Calculations on a free-standing 2D crystal of molybdenum disulphide (MoS<sub>2</sub>) (uniaxial strain of +1.5% parallel to the shortest primitive vector) with PET-OMat-S (machine-learned potential) yield a lowest ω<sub>opt</sub>(Γ) (< 0 if imaginary) of 271.2 cm^-1.